{"formula": "fluorite SiO2", "xc": "rSCAN", "energy relative to the P1 phase [meV atom⁻¹]": 1286}
{"formula": "rhombohedral KIO3", "sg": "R3m", "case": "started as R3m", "xc": "rSCAN", "remark": "doubtful: it includes the strain energy of another functional's geometry", "energy relative to the P1 phase [meV atom⁻¹]": 7.27}